Relaxed structures from a DFT study of these cases:
- C on N's site with added H near the interface of Al2O3 on GaN(0001)
- C on N's site near the interface of Al2O3 on GaN(0001)

They can include metastable forms and reference structures, such as a clean host or a free molecule. Learned potentials proposed many of the starting structures, and made any amorphous part.

A periodic cell (Al52CGa75H5N74O79, charge +2), relaxed in r2SCAN:
286
Lattice="11.4785 0 0 -0.4415 11.47 0 -0.3313 -0.3754 23.6772" pbc="T T T"
N 2.534 4.005 0.045
N 0.804 10.094 0.041
N 8.757 2.471 0.117
N 7.88 5.508 0.052
N 6.552 0.179 0.233
N 0.346 1.698 0.195
N 10.966 4.792 0.173
N 4.763 6.274 0.196
N 6.974 8.563 0.156
N 3.918 9.368 0.209
N 1.698 7.066 0.254
N 10.059 7.841 0.281
N 9.171 10.909 0.266
Ga 5.173 1.488 0.676
Ga 2.169 2.204 0.7
Ga 7.37 3.75 0.693
Ga 10.487 3.01 0.8
Ga 4.317 4.472 0.752
Ga 1.253 5.247 0.814
Ga 9.587 6.024 0.831
Ga 6.571 6.761 0.793
Ga 3.49 7.578 0.84
Ga 0.355 8.36 0.838
Ga 5.684 9.837 0.839
Ga 2.556 10.633 0.756
Ga 10.978 11.346 0.801
Ga 8.312 0.741 0.851
Ga 8.7 9.1 0.879
N 5.198 1.452 2.659
N 2.124 2.215 2.669
N 10.513 2.985 2.74
N 7.408 3.742 2.682
N 4.315 4.497 2.714
N 6.543 6.793 2.747
N 2.553 10.628 2.716
N 10.965 11.384 2.741
N 8.299 0.703 2.775
N 1.244 5.271 2.75
N 9.626 6.029 2.77
N 3.446 7.566 2.769
N 0.366 8.335 2.771
N 8.738 9.1 2.801
N 5.661 9.86 2.77
Ga 3.444 0.947 3.333
Ga 5.65 3.226 3.331
Ga 6.519 0.192 3.361
Ga 0.367 1.708 3.359
Ga 8.736 2.494 3.376
Ga 2.559 3.986 3.372
Ga 10.959 4.765 3.401
Ga 7.857 5.51 3.376
Ga 4.772 6.279 3.372
Ga 1.684 7.05 3.408
Ga 10.072 7.816 3.401
Ga 6.972 8.577 3.408
Ga 3.883 9.356 3.378
Ga 0.804 10.116 3.402
Ga 9.188 10.892 3.391
N 6.526 0.181 5.31
N 3.437 0.946 5.293
N 0.355 1.708 5.317
N 8.748 2.479 5.332
N 5.656 3.234 5.293
N 2.546 3.996 5.332
N 7.87 5.527 5.328
N 4.766 6.295 5.331
N 3.88 9.341 5.33
N 0.79 10.109 5.349
N 9.187 10.885 5.338
N 10.959 4.768 5.357
N 1.671 7.046 5.354
N 10.075 7.818 5.351
N 6.981 8.591 5.351
Ga 8.293 0.687 5.943
Ga 5.203 1.454 5.926
Ga 7.417 3.751 5.949
Ga 4.323 4.501 5.927
Ga 6.544 6.8 5.949
Ga 2.565 10.629 5.936
Ga 11.39 -0.072 5.962
Ga 2.116 2.209 5.96
Ga 10.516 2.985 5.972
Ga 1.238 5.278 6.026
Ga 9.631 6.04 5.988
Ga 3.426 7.558 5.989
Ga 0.358 8.317 6.002
Ga 8.756 9.096 5.971
Ga 5.646 9.868 5.95
N -0.093 -0.07 7.923
N 8.289 0.674 7.9
N 5.201 1.453 7.877
N 2.112 2.197 7.93
N 10.514 2.986 7.942
N 7.424 3.758 7.905
N 4.321 4.502 7.878
N 6.562 6.814 7.899
N 8.764 9.097 7.93
N 5.642 9.874 7.906
N 2.565 10.619 7.879
N 1.231 5.278 8.004
N 9.638 6.051 7.953
N 3.403 7.544 7.956
N 0.35 8.325 7.959
Ga 6.518 0.194 8.533
Ga 3.453 0.912 8.515
Ga 8.734 2.455 8.51
Ga 5.648 3.235 8.483
Ga 2.573 3.986 8.546
Ga 4.792 6.287 8.464
Ga 6.985 8.612 8.509
Ga 3.873 9.341 8.511
Ga 0.807 10.117 8.504
Ga 9.176 10.885 8.541
Ga 0.343 1.701 8.556
Ga 10.932 4.773 8.619
Ga 7.877 5.54 8.558
Ga 10.078 7.827 8.615
Ga 1.616 7.069 8.768
N 8.706 2.429 10.447
N 5.653 3.237 10.426
N 4.901 6.255 10.405
N 0.83 10.186 10.435
N 6.489 0.224 10.5
N 3.47 0.85 10.471
N 2.64 3.877 10.512
N 7.895 5.539 10.539
N 6.978 8.651 10.459
N 3.886 9.321 10.475
N 9.18 10.892 10.519
N 0.329 1.697 10.591
N 10.872 4.729 10.606
N 10.048 7.841 10.598
C 1.782 6.844 10.888
Ga 3.585 7.489 10.941
Ga 7.411 3.732 11.007
Ga 4.382 4.526 11.034
Ga 5.635 9.903 11.044
Ga -0.098 -0.111 11.074
Ga 5.164 1.506 11.092
Ga 2.175 2.111 11.053
Ga 10.407 2.948 11.107
Ga 6.586 6.843 11.06
Ga 8.699 9.136 11.146
Ga 2.579 10.562 11.142
Ga 8.257 0.682 11.182
Ga 1.226 5.021 11.212
Ga 9.617 6.052 11.302
Ga 0.066 8.736 11.407
O 1.279 7.612 12.081
H 8.242 0.572 12.719
O 7.29 3.364 12.836
O 2.026 1.792 12.909
O 4.737 2 12.922
O 1.011 4.173 12.905
O 4.784 4.778 12.912
O 6.549 7.292 12.863
O 5.385 9.928 12.885
O -0.187 10.103 12.879
O 10.254 2.674 13.019
O 3.809 7.5 12.984
O 8.97 8.93 12.996
H 2.901 7.853 13.136
O 2.616 10.654 13.077
O 9.152 6.147 13.182
Al 0.482 2.398 13.596
Al 5.655 3.362 13.713
Al 8.112 7.563 13.722
Al 8.662 2.898 13.883
Al 5.404 8.359 13.871
Al 4.207 10.755 13.947
Al 4.089 5.967 13.993
Al 3.322 2.017 14.118
Al 1.124 10.97 14.166
Al 10.336 9.27 14.271
O 0.158 0.748 14.362
Al 1.209 4.716 14.51
O 8.535 1.365 14.824
O 2.526 5.832 14.859
O 6.968 8.589 14.87
O 5.361 0.557 14.964
O 4.113 3.441 14.971
Al 9.514 5.754 14.954
O 4.365 9.379 15.017
O 8.977 4.064 15.116
O 5.097 6.83 15.087
O 9.663 7.719 15.146
O 2.907 0.629 15.224
Al 10.095 0.625 15.248
O 1.274 3.01 15.157
O 6.647 3.022 15.197
O -0.218 5.333 15.212
O 0.554 9.601 15.237
O 9.326 10.377 15.283
Al 6.888 1.205 15.587
O 7.555 6.002 15.61
Al 7.855 9.684 15.966
Al 7.481 4.278 16.232
Al 6.497 7.31 16.183
Al 2.431 6.521 16.535
O 7.012 11.073 16.499
Al 4.359 0.833 16.55
O 10.559 1.656 16.606
Al 4.302 3.916 16.712
O 2.63 8.244 16.664
Al 4.097 9.168 16.71
Al 0.812 2.23 16.752
Al 0.895 8.888 16.889
Al -0.179 5.343 17.011
O 9.637 5.944 17.022
O 0.753 6.833 17.066
Al 9.531 7.714 17.108
O 7.888 8.332 17.118
O 6.048 1.482 17.197
O 3.718 2.372 17.348
O 5.903 4.532 17.317
O 3.171 5.189 17.432
O 5.314 8.026 17.38
O 0.381 3.766 17.53
O 10.662 9.004 17.465
O 3.976 10.755 17.483
O 8.547 3.84 17.707
Al 9.55 2.429 17.874
Al 7.06 0.385 18.043
O 1.482 1.326 18.083
O 1.533 9.768 18.437
O 8.558 1.116 18.52
Al 9.02 5.401 18.716
Al 3.421 2.336 19.12
O 9.662 7.3 19.071
Al 5.077 7.674 19.107
Al 1.546 -0.073 19.165
Al 5.904 4.648 19.159
O 10.777 5.068 19.231
Al 10.254 9.335 19.185
O 10.551 2.266 19.343
O 5.902 10.841 19.275
O -0.627 11.047 19.337
Al 0.342 3.518 19.402
Al 2.942 5.324 19.424
O 4.66 5.997 19.4
O 3.744 8.811 19.404
O 8.667 10.172 19.374
Al 4.098 10.643 19.399
O 2.193 3.642 19.477
O 1.69 6.634 19.514
Al 9.86 0.532 19.634
O 3.402 0.578 19.583
O 4.898 3.266 19.682
O 7.527 5.21 19.689
Al 1.949 8.444 19.68
Al -0.196 6.717 19.845
O 6.507 8.127 19.944
Al 7.106 9.726 19.888
O 0.128 8.514 20.105
O 1.606 -0.3 21.123
O 6.767 2.095 21.332
O 0.495 3.669 21.286
O 3.073 5.15 21.325
O 3.989 10.609 21.332
O 9.33 0.678 21.362
O 3.43 2.277 21.496
O 10.743 6.286 21.531
O 2.054 8.645 21.492
Al 5.288 2.955 21.6
O 8.981 3.884 21.569
O 5.821 4.787 21.561
Al 3.171 0.444 21.693
Al 7.604 5.147 21.691
O 8.013 6.93 21.722
O 4.836 7.645 21.734
O 10.022 9.276 21.716
O 7.24 9.788 21.651
Al 2.238 3.646 21.821
Al 0.492 9.599 21.786
Al 8.367 2.158 21.919
Al 6.637 8.091 21.904
Al 10.601 4.525 22.01
Al 4.496 5.903 22.027
Al 3.672 9 22.045
Al 9.621 7.536 22.136
Al 8.775 10.514 22.124
H 6.259 -0.234 22.89
H -0.016 1.303 22.851
H 1.381 6.719 22.912
N 3.103 0.518 23.649
N 5.275 2.871 23.647

A periodic cell (Al52CGa75H5N74O79, charge +3, net moment 1 μB), relaxed in r2SCAN:
286
Lattice="11.4785 0 0 -0.4415 11.47 0 -0.3313 -0.3754 23.6772" pbc="T T T"
N 2.536 4.004 0.041
N 7.882 5.506 0.048
N 0.807 10.093 0.042
N 8.759 2.471 0.114
N 6.555 0.179 0.229
N 0.348 1.697 0.189
N 10.969 4.791 0.173
N 4.767 6.273 0.195
N 6.978 8.562 0.153
N 3.922 9.367 0.21
N 1.701 7.065 0.256
N 10.063 7.84 0.278
N 9.175 10.908 0.263
Ga 5.177 1.487 0.668
Ga 2.171 2.202 0.689
Ga 7.372 3.748 0.685
Ga 4.321 4.468 0.741
Ga 2.559 10.633 0.746
Ga 8.315 0.74 0.844
Ga 10.489 3.007 0.792
Ga 1.256 5.245 0.807
Ga 9.587 6.023 0.822
Ga 6.576 6.761 0.784
Ga 3.494 7.577 0.834
Ga 0.357 8.36 0.832
Ga 5.69 9.837 0.83
Ga 10.98 11.346 0.794
Ga 8.704 9.101 0.871
N 5.201 1.453 2.656
N 2.124 2.213 2.663
N 10.514 2.982 2.735
N 7.41 3.742 2.68
N 4.318 4.494 2.707
N 6.549 6.794 2.743
N 2.555 10.631 2.71
N 10.966 11.386 2.738
N 8.302 0.703 2.772
N 1.246 5.271 2.751
N 9.626 6.029 2.765
N 3.45 7.566 2.771
N 0.368 8.335 2.772
N 8.739 9.101 2.797
N 5.667 9.862 2.764
Ga 3.447 0.95 3.323
Ga 5.654 3.225 3.323
Ga 6.522 0.194 3.352
Ga 0.368 1.708 3.351
Ga 8.736 2.493 3.367
Ga 2.565 3.981 3.352
Ga 10.955 4.762 3.383
Ga 7.858 5.508 3.368
Ga 4.781 6.274 3.35
Ga 1.686 7.05 3.392
Ga 10.068 7.816 3.385
Ga 6.975 8.577 3.399
Ga 3.889 9.365 3.356
Ga 0.806 10.122 3.386
Ga 9.189 10.893 3.384
N 6.528 0.187 5.305
N 3.438 0.949 5.289
N 0.355 1.709 5.316
N 8.746 2.48 5.329
N 5.656 3.237 5.29
N 2.552 3.989 5.321
N 10.951 4.765 5.348
N 7.872 5.528 5.327
N 4.779 6.289 5.318
N 10.07 7.817 5.345
N 6.982 8.592 5.349
N 3.887 9.357 5.316
N 0.791 10.118 5.341
N 9.188 10.885 5.338
N 1.676 7.047 5.364
Ga 8.294 0.688 5.937
Ga 5.205 1.457 5.918
Ga 7.416 3.751 5.944
Ga 4.326 4.501 5.919
Ga 6.551 6.801 5.944
Ga 3.461 7.571 5.915
Ga 5.655 9.877 5.939
Ga 2.566 10.636 5.923
Ga 11.387 -0.068 5.958
Ga 2.116 2.206 5.952
Ga 10.511 2.98 5.964
Ga 1.232 5.25 5.963
Ga 9.628 6.04 5.982
Ga 0.343 8.337 5.951
Ga 8.754 9.099 5.968
N -0.091 -0.076 7.926
N 8.291 0.674 7.897
N 5.198 1.46 7.872
N 2.107 2.204 7.928
N 10.511 2.986 7.938
N 7.419 3.762 7.904
N 4.312 4.511 7.878
N 6.559 6.817 7.902
N 3.45 7.569 7.914
N 0.35 8.331 7.948
N 8.772 9.093 7.933
N 5.65 9.882 7.899
N 2.562 10.627 7.872
N 1.222 5.256 7.986
N 9.636 6.053 7.954
Ga 1.677 7.055 8.376
Ga 6.519 0.205 8.531
Ga 3.452 0.924 8.508
Ga 8.727 2.455 8.507
Ga 5.644 3.239 8.481
Ga 4.803 6.282 8.471
Ga 6.987 8.617 8.511
Ga 3.886 9.378 8.499
Ga 0.813 10.126 8.512
Ga 9.173 10.884 8.544
Ga 0.338 1.7 8.553
Ga 2.578 3.977 8.553
Ga 10.908 4.765 8.619
Ga 7.87 5.542 8.56
Ga 10.073 7.82 8.627
N 8.686 2.43 10.443
N 5.628 3.256 10.424
N 4.82 6.294 10.418
N 0.832 10.159 10.448
N 6.474 0.236 10.497
N 3.457 0.873 10.463
N 2.604 3.911 10.524
N 7.859 5.55 10.54
N 6.965 8.655 10.46
N 3.87 9.351 10.459
N 9.172 10.886 10.523
N 0.319 1.694 10.585
N 10.842 4.724 10.602
N 10.06 7.834 10.609
Ga 3.515 7.554 10.937
Ga 7.392 3.736 11.011
Ga 4.361 4.539 11.049
Ga -0.106 -0.114 11.074
Ga 5.153 1.521 11.1
Ga 2.159 2.123 11.06
Ga 10.383 2.93 11.113
Ga 6.544 6.854 11.069
Ga 5.631 9.916 11.051
Ga 2.574 10.597 11.145
Ga 8.243 0.681 11.186
Ga 8.688 9.13 11.16
Ga 1.157 4.969 11.267
Ga 9.583 6.05 11.317
C 1.742 6.817 11.316
Ga 0.041 8.753 11.456
O 1.162 7.574 12.3
H 8.226 0.564 12.721
O 7.274 3.356 12.832
O 2.009 1.773 12.905
O 4.71 2.008 12.923
O 0.972 4.128 12.942
O 4.777 4.791 12.912
O 6.556 7.296 12.868
O 5.382 9.944 12.885
O -0.2 10.096 12.877
O 10.235 2.648 13.015
O 3.835 7.542 13
O 8.976 8.909 13
O 2.611 10.629 13.07
O 9.16 6.131 13.187
H 3.007 7.974 13.287
Al 0.465 2.376 13.607
Al 5.642 3.36 13.723
Al 8.119 7.543 13.746
Al 8.644 2.89 13.889
Al 5.427 8.376 13.88
Al 4.096 5.981 14.003
Al 4.2 10.77 13.958
Al 3.29 2.032 14.134
Al 1.133 10.969 14.182
Al 10.336 9.26 14.29
O 0.154 0.731 14.366
Al 1.221 4.688 14.541
O 8.537 1.356 14.828
O 2.527 5.83 14.851
O 6.976 8.592 14.877
O 5.37 0.566 14.967
O 4.116 3.449 14.969
Al 9.533 5.742 14.969
O 4.368 9.386 15.016
O 8.98 4.058 15.114
O 5.102 6.837 15.096
O 9.671 7.708 15.147
O 2.919 0.602 15.204
O 1.315 2.971 15.161
O 6.655 3.021 15.193
O -0.205 5.305 15.24
O 0.554 9.594 15.234
Al 10.093 0.616 15.261
O 9.325 10.369 15.291
Al 6.896 1.203 15.597
O 7.56 6.006 15.59
Al 7.855 9.683 15.983
Al 7.485 4.281 16.229
Al 6.502 7.308 16.192
Al 2.429 6.521 16.536
O 7.015 11.074 16.51
Al 4.377 0.83 16.556
O 10.57 1.654 16.608
Al 4.307 3.919 16.715
O 2.633 8.244 16.652
Al 4.1 9.167 16.712
Al 0.824 2.22 16.767
Al 0.896 8.881 16.893
Al -0.175 5.339 17.046
O 9.635 5.94 17.015
O 0.752 6.838 17.069
Al 9.535 7.709 17.118
O 7.891 8.322 17.123
O 6.055 1.487 17.203
O 3.72 2.368 17.335
O 5.909 4.538 17.312
O 3.171 5.188 17.427
O 5.317 8.028 17.383
O 0.404 3.758 17.529
O 10.662 9.006 17.462
O 3.983 10.754 17.484
O 8.551 3.84 17.704
Al 9.554 2.43 17.875
Al 7.065 0.39 18.054
O 1.502 1.325 18.097
O 1.538 9.763 18.435
O 8.565 1.118 18.523
Al 9.02 5.401 18.714
Al 3.418 2.329 19.11
O 9.666 7.294 19.066
Al 5.081 7.673 19.109
Al 1.556 -0.08 19.172
Al 5.907 4.646 19.158
O 10.794 5.073 19.2
Al 10.261 9.341 19.184
O 10.558 2.269 19.341
O 5.908 10.841 19.28
O -0.62 11.05 19.335
Al 0.353 3.516 19.401
Al 2.948 5.323 19.426
O 4.664 5.996 19.397
O 3.748 8.81 19.405
O 8.674 10.173 19.373
Al 4.107 10.64 19.404
O 2.2 3.64 19.481
O 1.696 6.633 19.512
Al 9.868 0.535 19.634
O 3.412 0.575 19.588
O 4.897 3.263 19.671
O 7.53 5.208 19.687
Al 1.955 8.441 19.681
Al -0.189 6.718 19.842
O 6.513 8.125 19.944
Al 7.113 9.724 19.887
O 0.131 8.513 20.103
O 1.612 -0.304 21.123
O 6.769 2.093 21.326
O 0.497 3.671 21.282
O 3.076 5.151 21.325
O 3.995 10.606 21.336
O 9.337 0.678 21.362
O 3.436 2.276 21.499
O 10.743 6.279 21.523
O 2.056 8.64 21.494
Al 5.289 2.952 21.59
O 8.985 3.882 21.566
O 5.823 4.783 21.556
Al 3.179 0.443 21.687
Al 7.607 5.145 21.683
O 8.016 6.927 21.721
O 4.841 7.643 21.733
O 10.028 9.274 21.716
O 7.246 9.786 21.65
Al 2.242 3.645 21.813
Al 0.496 9.596 21.784
Al 8.369 2.156 21.913
Al 6.642 8.089 21.898
Al 10.603 4.522 22.009
Al 4.501 5.902 22.023
Al 3.676 8.996 22.043
Al 9.624 7.533 22.13
Al 8.78 10.513 22.119
H -0.016 1.301 22.846
H 6.262 -0.234 22.885
H 1.386 6.719 22.913
N 3.107 0.517 23.646
N 5.28 2.869 23.644

A periodic cell (Al52CGa75H5N74O79), relaxed in r2SCAN:
286
Lattice="11.4785 0 0 -0.4415 11.47 0 -0.3313 -0.3754 23.6772" pbc="T T T"
N 7.856 5.495 0.036
N 0.79 10.085 0.032
N 8.739 2.454 0.113
N 2.525 4.01 0.069
N 10.95 4.783 0.113
N 6.956 8.552 0.149
N 6.535 0.172 0.228
N 0.333 1.687 0.187
N 4.74 6.264 0.168
N 3.897 9.363 0.184
N 1.678 7.063 0.252
N 10.037 7.832 0.303
N 9.149 10.887 0.288
Ga 5.155 1.483 0.674
Ga 2.154 2.199 0.7
Ga 7.354 3.737 0.679
Ga 2.539 10.629 0.743
Ga 10.474 3.009 0.772
Ga 4.307 4.468 0.755
Ga 1.218 5.243 0.799
Ga 9.573 5.999 0.805
Ga 6.551 6.748 0.775
Ga 3.474 7.573 0.824
Ga 0.337 8.357 0.84
Ga 5.662 9.828 0.825
Ga 10.963 11.338 0.799
Ga 8.296 0.731 0.857
Ga 8.676 9.083 0.894
N 5.182 1.446 2.659
N 2.109 2.207 2.667
N 10.501 2.976 2.72
N 7.393 3.732 2.674
N 4.304 4.492 2.71
N 1.224 5.266 2.739
N 6.529 6.789 2.73
N 2.537 10.627 2.702
N 10.952 11.378 2.737
N 8.286 0.695 2.78
N 9.61 6.016 2.751
N 3.435 7.566 2.755
N 0.351 8.334 2.769
N 8.719 9.094 2.811
N 5.646 9.858 2.758
Ga 3.428 0.94 3.343
Ga 5.637 3.219 3.337
Ga 6.504 0.188 3.369
Ga 0.352 1.701 3.362
Ga 8.726 2.489 3.374
Ga 2.546 3.981 3.363
Ga 10.94 4.753 3.392
Ga 7.839 5.503 3.366
Ga 4.761 6.276 3.361
Ga 1.67 7.046 3.398
Ga 10.055 7.804 3.395
Ga 6.953 8.572 3.41
Ga 3.866 9.362 3.372
Ga 0.794 10.116 3.404
Ga 9.178 10.886 3.403
N 6.516 0.186 5.315
N 3.42 0.94 5.3
N 0.346 1.697 5.318
N 8.74 2.475 5.327
N 5.64 3.23 5.295
N 2.539 3.987 5.317
N 10.941 4.753 5.341
N 7.85 5.522 5.315
N 4.761 6.292 5.308
N 1.663 7.045 5.338
N 10.06 7.809 5.339
N 6.966 8.592 5.348
N 3.866 9.364 5.316
N 0.783 10.111 5.341
N 9.185 10.883 5.346
Ga 5.182 1.451 5.947
Ga 4.311 4.507 5.933
Ga 11.392 -0.082 5.998
Ga 8.289 0.684 5.96
Ga 2.103 2.207 5.977
Ga 10.509 2.969 5.984
Ga 7.405 3.743 5.953
Ga 1.224 5.266 5.996
Ga 9.613 6.029 5.977
Ga 6.53 6.8 5.955
Ga 3.432 7.573 5.953
Ga 0.344 8.325 5.992
Ga 8.747 9.093 5.982
Ga 5.632 9.872 5.961
Ga 2.542 10.63 5.979
N 8.296 0.676 7.909
N 5.171 1.456 7.891
N 2.096 2.205 7.937
N 10.517 2.959 7.947
N 7.411 3.748 7.9
N 4.309 4.522 7.88
N 9.612 6.028 7.931
N 6.548 6.822 7.896
N 3.439 7.586 7.883
N 0.343 8.325 7.926
N 8.769 9.096 7.931
N 5.638 9.888 7.904
N 2.531 10.631 7.925
N -0.074 -0.089 7.951
N 1.216 5.262 7.953
Ga 6.514 0.21 8.543
Ga 8.731 2.459 8.534
Ga 5.631 3.24 8.498
Ga 2.564 3.986 8.548
Ga 4.77 6.32 8.496
Ga 6.982 8.624 8.52
Ga 3.867 9.367 8.546
Ga 3.418 0.931 8.582
Ga 0.349 1.673 8.627
Ga 10.912 4.755 8.585
Ga 7.843 5.536 8.561
Ga 1.686 7.08 8.623
Ga 10.08 7.799 8.604
Ga 0.788 10.08 8.627
Ga 9.195 10.886 8.58
N 5.626 3.257 10.425
N 4.824 6.335 10.419
N 6.498 0.271 10.485
N 3.395 0.928 10.537
N 8.725 2.462 10.47
N 2.592 3.961 10.531
N 7.821 5.536 10.524
N 6.997 8.685 10.456
N 3.885 9.414 10.483
N 9.213 10.905 10.532
N 0.34 1.646 10.629
N 10.87 4.729 10.593
C 1.721 7.056 10.601
N 10.055 7.772 10.566
N 0.788 10.05 10.593
Ga 1.214 5.263 10.931
Ga 7.383 3.728 11.045
Ga 4.381 4.577 11.028
Ga 5.645 9.95 11.047
Ga 5.145 1.519 11.146
Ga 10.456 2.917 11.126
Ga 6.535 6.89 11.08
Ga 3.499 7.611 11.093
Ga 8.779 9.128 11.101
Ga 8.275 0.685 11.169
Ga 2.116 2.204 11.2
Ga 2.536 10.61 11.204
Ga 9.537 6.03 11.268
Ga 0.36 8.224 11.287
Ga -0.511 11.284 11.294
H 8.311 0.661 12.704
O 4.808 1.87 12.941
O 7.281 3.359 12.871
O 4.755 4.751 12.909
O 1.197 4.971 12.921
O 6.651 7.405 12.857
O 4.055 7.606 12.872
O 9.113 9.002 12.942
O 5.422 10.082 12.882
H 2.138 4.765 13.017
O 1.811 2.46 13.07
O 10.341 2.936 13.075
O 9.023 6.118 13.131
O -0.231 10.742 13.108
O 2.576 10.867 13.103
O 0.213 7.84 13.297
Al 5.578 3.263 13.739
Al 8.211 7.691 13.673
Al 0.4 3.489 13.843
Al 4.2 6.157 13.841
Al 5.397 8.477 13.797
Al 8.67 2.862 13.88
Al 4.202 10.938 13.904
Al 10.615 9.241 14.061
Al 0.824 6.444 14.229
Al 1.147 11.188 14.31
Al 2.802 2.4 14.563
O 2.593 6.157 14.606
O -0.371 5.078 14.711
O 8.617 1.302 14.77
Al 9.302 5.684 14.887
O 7.005 8.64 14.874
O 4.113 3.531 15.004
O 4.304 9.456 14.962
O 5.491 0.495 15.052
O 5.13 6.864 15.117
O 9.613 7.57 15.108
O 0.393 0.848 15.155
O 6.625 2.962 15.232
O 8.919 3.981 15.182
O 2.987 0.769 15.269
O 0.737 9.698 15.253
O 9.478 10.25 15.268
Al 10.134 0.522 15.373
O 1.334 3.185 15.388
Al 6.994 1.169 15.619
O 7.56 5.933 15.753
Al 7.981 9.658 15.97
Al 6.54 7.339 16.156
Al 7.43 4.199 16.306
O 0.816 6.53 16.256
Al 2.577 6.521 16.344
Al 4.462 0.855 16.528
Al -0.086 5.022 16.516
Al 4.106 9.185 16.648
O 7.227 11.088 16.579
Al 0.615 1.987 16.667
Al 4.323 3.946 16.722
O 10.306 1.498 16.835
O 2.621 8.218 16.821
Al 1.017 9.129 16.875
O 9.863 5.805 16.986
Al 9.625 7.577 16.989
O 7.999 8.286 17.105
O 6.129 1.447 17.239
O 3.788 2.374 17.328
O 5.895 4.498 17.378
O 3.187 5.223 17.36
O 5.352 8.088 17.364
O 10.833 8.803 17.438
O 0.069 3.609 17.529
O 3.965 10.758 17.472
O 8.501 3.829 17.776
Al 7.114 0.355 18.1
O 1.466 1.375 18.125
Al 9.503 2.441 18.054
O 1.561 9.853 18.472
Al 9.074 5.351 18.702
O 8.472 1.164 18.777
Al 3.348 2.338 19.043
O 9.676 7.207 19.015
Al 5.061 7.677 19.066
Al 10.26 9.274 19.097
Al 1.519 -0.026 19.207
Al 5.887 4.64 19.206
Al 2.894 5.34 19.337
O 1.599 6.641 19.326
O 8.673 10.101 19.337
O 5.889 10.772 19.267
O -0.643 10.996 19.281
Al 0.311 3.463 19.389
O 2.148 3.682 19.357
O 4.62 6.005 19.38
O 3.725 8.795 19.423
Al 4.071 10.639 19.371
O 10.55 2.191 19.49
O 10.686 4.942 19.51
O 3.385 0.6 19.605
Al 1.918 8.441 19.638
Al 9.858 0.48 19.681
O 4.838 3.26 19.695
O 7.531 5.205 19.704
Al -0.237 6.665 19.848
O 6.49 8.076 19.942
Al 7.109 9.667 19.865
O 0.097 8.498 20.086
O 1.565 -0.294 21.13
O 0.532 3.606 21.308
O 3.01 5.176 21.281
O 3.953 10.608 21.323
O 9.324 0.619 21.411
O 6.732 2.074 21.351
O 3.392 2.292 21.526
O 5.79 4.783 21.526
O 2.025 8.617 21.459
Al 5.25 2.938 21.577
O 8.951 3.849 21.58
O 10.784 6.326 21.583
O 7.238 9.75 21.632
Al 3.149 0.454 21.678
Al 7.595 5.129 21.656
O 8.017 6.917 21.728
O 4.818 7.637 21.736
O 10.014 9.258 21.746
Al 0.462 9.579 21.768
Al 8.347 2.125 21.907
Al 2.229 3.658 21.858
Al 10.6 4.513 21.903
Al 6.623 8.062 21.894
Al 4.457 5.898 21.989
Al 3.646 8.99 22.011
Al 9.617 7.527 22.162
Al 8.755 10.472 22.152
H -0.021 1.293 22.843
H 6.243 -0.23 22.884
H 1.344 6.717 22.91
N 3.086 0.514 23.643
N 5.255 2.866 23.644
